Computed values

## RbK₃Na₂Sb₂ (space group P3m1, trigonal)
r2SCAN results
energy of formation: -0.58 eV/atom

## ordered Ba₀.₂₅Ca₀.₇₅Al₂ (space group P3m1, trigonal)
r2SCAN results
phonon-limited resistivity at 300 K: 29.0 μΩ cm

## MgTiCuZn (space group F-43m, cubic)
SevenNet-l3i5 (machine-learned potential) results
volume: 15.5 Å³/atom

## K₃VS₂Se₂ (space group Cmm2, orthorhombic)
PBEsol results
elastic Debye temperature: 121.0 K

## Al₃Ga₂PAs₄ (space group Imm2, orthorhombic), at 0.5 GPa
r2SCAN results
volume: 22.2 Å³/atom

## Pb₃HgTe₄ (space group P4/mmm, tetragonal)
vdW-DF results
density of states within about 0.2 eV of the Fermi level: 0.425 states/eV per atom

## ZrRu₂TaN₄ (space group P2/m, monoclinic)
HSE06 results
density of states within about 0.2 eV of the Fermi level: 0.291 states/eV per atom

## RbSiH₃ (space group P2₁/m, monoclinic)
r2SCAN results
lowest optical phonon at the zone centre (negative if imaginary): 53.64 cm⁻¹

## AlGeO₃ (space group P-31m, trigonal), at 2.5 GPa
HSE06 results
theoretical band gap: 5.26 eV

## Lu₃ScHf₂C₄ (space group C2, monoclinic)
r2SCAN results
volume: 16.4 Å³/atom

## Ag2HgSnS2Se2 (space group Fmm2)
PBEsol results
volume: 25.6 Å³/atom

## MgMn2Hg2Te5 (space group Imm2)
PBEsol+DMFT results
remark: not the ground state
largest lasting moment of a d shell in the paramagnet: 4.829 μB
largest instantaneous moment of a d shell: 4.847 μB

## Hf₂MoC₃ (space group C2/m, monoclinic)
HISS results
theoretical band gap: 0.00 eV

## La₂AuSb (space group P4/mmm, tetragonal)
r2SCAN results
resistivity times mean free path, ρλ (in the basal plane): 19.27 10⁻¹⁶ Ω m²
resistivity times mean free path, ρλ (along c): 17.63 10⁻¹⁶ Ω m²

## Cs₂RbRhF₆ (space group R-3, rhombohedral)
HSE06 results
theoretical band gap: 4.74 eV

## Cd₃HgZn₂Te₆ (space group P3m1, trigonal), at 1 GPa
HISS+SOC results
theoretical smallest direct gap: 1.173 eV

## CaAg₂Cu₄ (space group I4/mmm, tetragonal)
PBEsol results
energy of formation: 0.00 eV/atom

## Mg₂GeO₄ (space group I-42m, tetragonal)
r2SCAN results
mean electron mass: 0.40 m_e

## ordered Ti₂In₀.₅Ga₀.₅ (space group C2/m, monoclinic)
r2SCAN results
remark: doubtful: it relaxed to a cell whose proportions differ from the given one's by over 8%
lowest optical phonon at the zone centre (negative if imaginary): 67.33 cm⁻¹

## BaRa₂PbF₈ (space group P4/mmm, tetragonal)
HSE06 results
energy of formation: -3.56 eV/atom

## LuSbI₆ (space group C2, monoclinic), +2% biaxial strain in the (001) plane
LDA (VWN) results
theoretical smallest direct gap: 2.492 eV

## YSc3Al2N6 (space group P2/m)
PBEsol results
remark: doubtful: the gap is so narrow that the bands may be inverted
mean electron mass: 0.18 m_e

## Ge₃Al₅ (space group Cmmm, orthorhombic)
HSE06 results
remark: doubtful: it relaxed to a cell whose proportions differ from the given one's by over 8%
energy of formation: 0.18 eV/atom

## LaGeS (space group P4/nmm)
HSE06 results
density of states within about 0.2 eV of the Fermi level: 0.334 states/eV per atom